Simulation summary

| Compound | System | Theory | Remark | Uncorrected OH incorporation energy at the interface, relative to the stoichiometric interface and to O2 and H2 at 0 K [eV per OH added] |
|---|---|---|---|---|
| orthorhombic (Pca2_1) ZrO2(001) ferroelectric capacitor with Ti-terminated TiN(111) electrodes at zero bias | 8 cation planes thick, rock-salt TiN strained to fit the film, abrupt single-domain model, polarization counted from cubic fluorite, with 1/2 O added and 1/2 H added for each outermost cation at its top interface, polarized toward the top interface | PBEsol with a finer k-mesh on r2SCAN+rVV10 geometries | not checked against measurements; includes any change in the interface's reconstruction | -6.01 |
| a shorted capacitor of polar (Pca21) Hf0.5Zr0.5O2 (001) between O-ended RuO2(100) electrodes | 8 cation planes thick, ordered alloy, rutile RuO2 strained to fit the film, abrupt single-domain model, polarization counted from cubic fluorite, with 1/2 O added and 1/2 H added for each outermost cation at its top interface, polarized away from the top interface | spin-polarized r2SCAN+rVV10 on geometries relaxed without spin | not checked against measurements; an energy is sensitive to spin; the film became distorted at an interface; the reference film became distorted at an interface; includes any change in the interface's reconstruction | -0.70 |
| MFM capacitor at 0 V (ferroelectric: Pca21 Hf0.5Zr0.5O2 (111), both electrodes: Pt (111)) | 6 cation planes thick, ordered alloy, fcc Pt strained to fit the film, abrupt single-domain model, polarization counted from cubic fluorite, with 1/2 O added and 1/2 H added for each outermost cation at its top interface, polarized toward the top interface | r2SCAN+rVV10 | not checked against measurements; an electrode reconstructed; an electrode reconstructed in the reference capacitor; includes any change in the interface's reconstruction | -2.32 |
| a shorted capacitor of polar (Pca21) HfO2 (001) between W(110) electrodes | 8 cation planes thick, bcc W strained to fit the film, abrupt single-domain model, polarization counted from cubic fluorite, with 1/2 O added and 1/2 H added for each outermost cation at its top interface, polarized toward the top interface | RPBE on r2SCAN+rVV10 geometries | not checked against measurements; includes any change in the interface's reconstruction | -3.42 |
| orthorhombic (Pca2_1) Hf0.5Zr0.5O2(001) ferroelectric capacitor with N-terminated TiN(111) electrodes at zero bias | 8 cation planes thick, ordered alloy, rock-salt TiN strained to fit the film, abrupt single-domain model, polarization counted from cubic fluorite, with 1/2 O added and 1/2 H added for each outermost cation at its top interface, polarized away from the top interface | LDA on r2SCAN+rVV10 geometries | not checked against measurements; an electrode reconstructed; an electrode reconstructed in the reference capacitor; includes any change in the interface's reconstruction | -3.94 |